Computed values

MnFe₅Al₄ (P4/mmm)
functional: SevenNet-l3i5 (machine-learned potential)
G_VRH: 82.18 GPa
Hill Young's modulus EH: 213.5 GPa
C11: 236.9 GPa
C12: 141.2 GPa
C13: 149.1 GPa
C33: 238.4 GPa